Computed values

| crystal | case | method | remark | stable charge q for E_F at the VBM of orthorhombic Hf0.5Zr0.5O2 [e] | lowest-formation-energy charge state at the CBM of orthorhombic Hf0.5Zr0.5O2 [e] |
|---|---|---|---|---|---|
| oxygen interstitial near the interface between orthorhombic Hf0.5Zr0.5O2(100) and amorphous SiO2 | 5.6 Å into the orthorhombic Hf0.5Zr0.5O2 from interface 2, bonded to 2 Hf + 1 O at charge 0, bonded to 2 Hf + 1 Zr at charge -2 | TASK | one site in one model; shallow levels aren't counted | 0.00 | -2 |
| oxygen interstitial near the interface between orthorhombic Hf0.5Zr0.5O2(100) and amorphous Al2O3 | 0.6 Å into the orthorhombic Hf0.5Zr0.5O2 from interface 1, bonded to 1 Hf + 1 O + 1 Zr at charge 0, bonded to 2 Al + 1 Hf + 1 Zr at charge -2 | HSE06 | one site in one model; shallow levels aren't counted; the defect moves or rebonds away from this site; its depth differs with its charge | 0.00 | -2 |